compound, symmetry, functional, remark, PdPbF6–PdSnF6 mixing energy (R-3m endmembers as reference) [meV per atom]
Pd2SnPbF12, No. 166, BLYP, doubtful: it includes the strain energy of another functional's geometry, -0.112